First-principles data

Task: estimate the MVS result for rhombohedral V3Ru2Fe2 (space group R-3m, rhombohedral) (remark: doubtful).
Answer: total magnetic moment per atom 0.49 μB/atom

Q: What does r2SCAN+rVV10 give for a (11-20)-oriented trigonal MgInVCl6 surface (space group P312, trigonal) (12.6 Å thick film)?
A: The total magnetic moment per atom is 0.22 μB/atom.